Simulation summary

- Mg2Zr2PdAuIn2 (P-4m2): PBEsol+DMFT largest lasting magnetic moment of any d shell in the paramagnetic regime 0.005 μB, maximum equal-time d-shell moment 0.701 μB, quasiparticle mass enhancement 1/Z 1.004
- NbTiF₆ (Fm3̄m, cubic): PBEsol+DMFT largest lasting magnetic moment of any d shell in the paramagnetic regime 1.862 μB, maximum equal-time d-shell moment 2.011 μB